Q: What does r2SCAN meta-GGA give for La4Cu3Zn [Pmm2, no. 25]?
A: The Vzz(Zn) is -4.63 ×10²¹ V/m², the EFG asymmetry (Zn) is 0.32, the magnitude of e²qQ/h at the Zn site is 13.7 MHz and the highest-frequency Zn NQR line is 4.02 MHz.